{"compound": "CrB", "space_group": "Cmcm", "method": "r²SCAN", "d_max from Cr to its first coordination shell [Å]": 2.258}
{"compound": "Nb5Cr intermetallic", "space_group": "Cmmm", "system": "(010)-plane biaxial strain: -2.4%", "method": "r²SCAN", "d_max from Cr to its first coordination shell [Å]": 2.789, "perpendicular strain ε⊥ along the (010) normal [%]": 3.917}
{"compound": "CrRh intermetallic", "space_group": "Pmma", "method": "r²SCAN", "d_max from Cr to its first coordination shell [Å]": 2.732}
{"compound": "TiCrRu5Ir", "space_group": "Amm2", "system": "at 12 GPa", "method": "r²SCAN", "d_max from Cr to its first coordination shell [Å]": 2.716, "relative change in volume ΔV/V0 [%]": -3.718}
{"compound": "NaCrTiS4", "space_group": "Cm", "system": "at 2.5 GPa", "method": "HSE", "d_max from Cr to its first coordination shell [Å]": 2.411, "relative change in volume ΔV/V0 [%]": -5.343}